Q: What does vdW-DF-cx give for HgP₂ in P6₃/mmc?
A: The density is 6.66 g/cm³ and the energy above competing phases is 32 meV/atom.

Task: estimate the r2SCAN+U result for Ti₃W₂O₁₂ in C2/m.
Answer: density 5.43 g/cm³ and energy above competing phases 25 meV/atom

Q: What does r2SCAN give for Ti₃Ni₁₂Sb in Im3̄m?
A: The volume is 11.7 Å³/atom.

Task: estimate the optB86b-vdW result for BaCaSi in P4/nmm.
Answer: formation energy -0.50 eV/atom

Task: estimate the r2SCAN+U result for Ba2Cu(AsO4)2 in C2/m.
Answer: largest atomic moment 0.71 μB, magnetisation 0.00 T and lead of parallel spins over the best other order -10 meV per magnetic atom

Q: What does r2SCAN give for the (120) surface of GdGa18B5N24 in P1?
A: The surface energy is 1.62 J/m2.

Q: What does r2SCAN give for CaCO3 in Cmcm?
A: The calculated least direct gap is 5.58 eV.

Task: estimate the r2SCAN result for manganese mononitride (MnN) in F4̄3m.
Answer: formation energy -0.44 eV/atom

Q: What does r2SCAN give for Sr₆GeAsN₂ in Pmn2₁?
A: The formation energy is -0.87 eV/atom.

Q: What does LDA give for CoNiBe2 in Fm-3m (compare: elements)?
A: The volume in LDA is 8.20 Å³ per atom and the formation energy in LDA is -0.468 eV per atom.

Task: estimate the r2SCAN+rVV10 result for the (116) surface of MgPt3 in I4/mmm.
Answer: surface energy 2.07 J/m2

Q: What does r2SCAN give for Hf₃TaNi₄InSn₃ in P4̄2m?
A: The bulk modulus is 143 GPa.

Task: estimate the PBEsol result for Zr₃C₂As₂ in R3̄m.
Answer: bulk modulus 165 GPa

Task: estimate the r2SCAN result for KPt₄Si₄ in I422.
Answer: bulk modulus 136 GPa

Task: estimate the r2SCAN result for Ni5Au4Ga6 in I4/mmm.
Answer: formation energy -0.24 eV/atom

Q: What does r2SCAN give for the (010) surface of Y2In12Sn10PTe23 in Imm2 (remark: on the Y2In6Sn4PTe11 side of (010), with the saddle 0.29 eV below the gas)?
A: The barrier to splitting gaseous H2O in r2SCAN is 0.00 eV.

Task: estimate the r2SCAN+rVV10 result for TiVC2 in R-3m.
Answer: bulk modulus 297 GPa

Q: What does r2SCAN give for Ta₄RePt₂ in I4/mmm?
A: The bulk modulus is 253 GPa.

Task: estimate the r2SCAN result for the Al₂HfO₅ (011) surface in Cmcm.
Answer: surface energy 1.07 J/m2

Q: What does HSE06 give for barium hexafluoroplumbate(IV) (BaPbF₆) in R3̄?
A: The calculated band gap is 5.36 eV.

Q: What does r2SCAN give for MgReN2 in P63/mmc?
A: The net magnetic moment is 0.00 μB/atom.

Task: estimate the r2SCAN result for the RhTi₃V₄S₁₄ (0001) surface in P3 (remark: on the Rh side of (0001), with the saddle 0.06 eV below the gas).
Answer: barrier to splitting gaseous H2 in r2SCAN 0 eV

Q: What does r2SCAN+rVV10 give for (N₂O)(SO₂F₂)₃ in P1?
A: The density is 2.31 g/cm³, the energy above competing phases is 36 meV/atom and the cohesive energy is 3.83 eV/atom.

Q: What does r2SCAN give for HfTi₇O₁₆ in P4̄2m?
A: The shear modulus is 58 GPa and the Young's modulus is 157 GPa.

Task: estimate the r2SCAN+U+rVV10 result for LiCa2Mg12Ni4AlO20 in Cm (remark: or more).
Answer: electron mass in the heaviest direction 50 mₑ and hole mass in the heaviest direction 50 mₑ

Task: estimate the r2SCAN result for AlTa₄S₈ in R3m (remark: the magnetic order is undecided).
Answer: largest atomic moment 0.19 μB, magnetisation 0.05 T and lead of parallel spins over the best other order -1 meV per magnetic atom

Q: What does r2SCAN+U give for GdAlTiO5 in Pbam?
A: The formation energy is -3.57 eV/atom.

Q: What does rev-vdW-DF2 give for ZrTiSe4 in P2/m?
A: The density is 5.41 g/cm³, the energy above competing phases is 19 meV/atom and the states at Fermi level is 0.19 per eV per atom.

Q: What does the study of a defect (r2SCAN, against HSE06's band edges) give for a N_O center in PtMo₂O₈ in C2/c?
A: The defect's formation energy in mid-gap, under the growth that favours it is 3.83 eV.

Q: What does r2SCAN give for BaLaScOsSiO₃ in P4/nmm?
A: The volume is 16.8 Å³/atom.

Task: estimate the LDA result for ScMnCu₄ in F4̄3m.
Answer: volume 12.8 Å³/atom

Task: estimate the r2SCAN result for Tl₂Si₂O₇ in P4₁2₁2.
Answer: net magnetic moment 0.00 μB/atom